Computed values

| compound | case | functional | remark | energy of mixing from ScSb3SeTe5 and ScSb3STe5 as such sheets [meV/atom] |
|---|---|---|---|---|
| ordered ScSb3Se0.5S0.5Te5 | nanosheet | r2SCAN meta-GGA | doubtful: it includes the strain energy of another functional's geometry | -0.292 |